compound  space group  system  method  remark  result
SrSnAs<sub>2</sub>  R-3m  (0001) slab  r²SCAN+rVV10  -  vacuum work function 4.01 eV
Sc5Ir2O12  C2/m  -  r2SCAN  the magnetic order is undecided  magnetization M 0.16 μB/atom
Ta2O5  C2/m  (001) surface  r²SCAN+rVV10  -  ionization potential 9.16 eV
Hf<sub>9</sub>AlSi<sub>4</sub>  Fmmm  -  r2SCAN  the magnetic order is undecided  magnetization M 0.01 μB/atom
pyrochlore holmium pyrogermanate  -  -  r2SCAN  -  shear modulus G 128 GPa; elastic modulus 323 GPa
TbGeSe3  R-3  -  r²SCAN+D4  -  V/N 27.8 A^3/atom
Co2HfAl  Fm-3m  (111) surface  r2SCAN  -  surface energy σ 2.71 J/m²
HfV10O27  P1  -  HSE06  -  E<sub>f</sub> -2.44 eV atom⁻¹
MgSi4C4O  P3m1  -  HSE06  -  Heyd–Scuseria–Ernzerhof (HSE06) bulk modulus B 212 GPa; HSE06 shear modulus G 176 GPa; Young's modulus E from the HSE06 hybrid functional 413 GPa
ScZr3C3Br2  P2/m  -  PBEsol  -  shear modulus G 30 GPa; elastic modulus 75 GPa
CsPt<sub>5</sub>SnTe<sub>2</sub>  Cmmm  -  PBEsol  -  E<sub>f</sub> -0.42 eV atom⁻¹
CsCaMgBiTe  Pnma  -  HSE06+D3  -  V/N 37.1 A^3/atom